Computed values

## asymmetric 43.2° grain boundary (5 -8 4)/(-10 -2 1) (Σ35) in L12 Al3Sc
r2SCAN meta-GGA results
interface excess volume per area: 0.53 Å
shortest aluminum-aluminum distance: 2.50 Å
minimum Al-Sc distance: 2.66 Å
shortest scandium-scandium distance: 3.19 Å

## asymmetric 52.2° grain boundary (3 -4 0)/(2 -11 10) (Σ75) in fluorite CoSi2
r2SCAN meta-GGA results
interface excess volume per area: 0.14 Å
shortest silicon-silicon distance: 2.30 Å
minimum Si-Co distance: 2.17 Å
shortest cobalt-cobalt distance: 2.44 Å

## asymmetric 48.2° grain boundary (5 -7 1)/(-1 -1 1) (Σ15) in fcc Rh
r2SCAN meta-GGA results
remark: a lower structure may exist
interface excess volume per area: 0.31 Å
shortest rhodium-rhodium distance: 2.48 Å

## the asymmetric 61.9° grain boundary (1 -5 5)/(-7 -1 1) (Σ17) in fcc Al
r2SCAN meta-GGA results
interface excess volume per area: 0.36 Å
shortest aluminum-aluminum distance: 2.68 Å